DFT results

According to scalar-relativistic ωB97M-V, a pair of neutral Sr and Rh atoms in vacuum (most stable electronic state found, E = 0 for the dissociated atoms) (remark: not checked against measurements) has a V(r = 1.3 Å) of 42.75 eV, a V(r = 1.4 Å) of 25.49 eV, a V(r = 1.5 Å) of 14.59 eV, a V(r = 1.6 Å) of 7.783 eV, a V(r = 1.8 Å) of 1.191 eV and a V(r = 2 Å) of -0.937 eV.